monoclinic HfO<sub>2</sub>, Ag dopant on a Hf site, charge -2, spin 1/2, about C1 symmetry, nucleus: O with 2 Hf at 1.97 to 2.07 Å and 1 Ag at 2.07 Å, 2.07 Å from the atom with the most spin by DD-PBE0 on HSE06 geometries -> isotropic hyperfine interaction with the oxygen-17 nucleus -54.9 MHz, ¹⁷O dipolar hyperfine coupling T (A∥ = a<sub>iso</sub> + 2T) -18.2 MHz, ¹⁷O NQCC -2.99 MHz, atomic spin population (Voronoi partitioning) 0.107 electrons